First-principles data

RPBE on r2SCAN geometries gives substitutional Hf on the Nb site (Hf_Nb) in diniobium nitride in P-31m (remark: not checked against measurements) a dissolution energy of Hf with elemental bulk Hf and Nb as reference states of -0.52 eV.
HSE gives Mg on B's site next to O on N's site in h-BN in P63/mmc (at the measured lattice, charge +1, spin 1/2, about Cs symmetry, nucleus: Mg with 1 O at 1.95 Å and 3 N at 1.95 to 2.12 Å, part of the defect, 1.95 Å from the atom with the most spin) a ²⁵Mg nuclear quadrupole coupling constant of -11.8 MHz, an electric field gradient asymmetry parameter of 0.51, a spin density integrated over the atom's Voronoi cell of -0.001 electrons, a l = 0 projected spin population in the atom's PAW sphere of -0.004 electrons and a d-projected spin magnetization within the atom's PAW sphere of 0.004 electrons.
optB88-vdW//rev-vdW-DF2 gives CH3 on the (0001) surface of ruthenium precovered with 5.9 C2H5 species per nm² (lateral cell area: 1.02 nm²) (remark: the same calculation in rev-vdW-DF2 missed its lab check on clean surfaces) an E_ad (negative = bound) of -1.67 eV and a ΔE_ads relative to the clean surface (positive = weaker adsorption) of 0.66 eV.
rev-vdW-DF2 on r2SCAN+rVV10 geometries predicts that the reaction Al-O + H2 → Al-H + H-O of one molecule with one Al-O bond in vitreous Al2SiO5 (lowest located in a site search for this bond type) (remark: the same calculation in r2SCAN+rVV10 missed its lab check on reaction energies; a learned potential made the glass; the search is unsure in glasses with a metal; the attacked bond doesn't fully break) has an energy change on reaction, starting from the free gas and the gas-free glass (negative when favoured) of 0.34 eV.
LAK on r2SCAN geometries gives F-43m ZnSe containing 3.4×10²⁰ cm⁻³ of Cl_Se defects (1.56% of Se sites) (non-SOC calculation, ordered array of neutral impurities, host at its undoped r2SCAN lattice constants) (remark: the same calculation in HSE06 missed its lab check) a rigid-band blue shift of the absorption edge of the undoped host at the same electron density of 0.876 eV, a rigid-band electron optical effective mass of the undoped host at equal carrier density of 0.312 m0 and a bare plasma energy for the same number of electrons in the rigid bands of the undoped host of 1.23 eV.
DFT-LDA predicts that polar orthorhombic (Pca21) HfO2 with La on 6.25% of the cation sites and compensating vacancies on 1.56% of the O sites ((001) film at +2% biaxial strain, one quasi-random Hf30La2O63 cell, uniform polarization reversal with oxygen crossing the cation planes, through Pbcm) (remark: not checked against measurements) has an energy barrier to polarisation reversal, ΔE_b of 150.2 meV per formula unit, an energy of the switched state relative to the initial state, with the dopant sites unchanged of 6.0 meV per formula unit and a c-axis spontaneous polarization, half the polarization change on switching of 67.6 μC cm⁻².
r²SCAN predicts that h-BN-like ZnS with 25% Ca substitution on the cation sublattice, layers constrained to be planar (zero stress, one Zn36Ca12S48 special quasirandom structure (SQS)) (remark: not checked against measurements) has an energy relative to the wurtzite phase of 203.0 meV per formula unit.
HSE06 on r2SCAN geometries gives an O atom (bonded to 1 In and 2 Ga; to 1 In, 2 Ga and 1 Zn without the defect; 2.08 Å from the defect) at an O vacancy (charge +2; the missing O was bonded to 3 Ga and 1 Zn; nearest metals Ga at 2.1 Å, Ga at 2.3 Å, Ga at 2.3 Å, Zn at 2.4 Å and Ga at 3.0 Å) in amorphous In-Ga-Zn-O (In:Ga:Zn = 1:3:2) (remark: such values missed their lab check; a learned potential made the glass) a ¹⁷O quadrupole coupling constant (C_Q) of 5.69 MHz.